Computed values

Formula	Symmetry	System	Functional	Remark	Polaron stabilization energy [eV]
rock-salt SeSr	Fm$\bar{3}$m	hole trapped by its own lattice distortion	r2SCAN+rVV10	no self-trapped carrier was found	0.00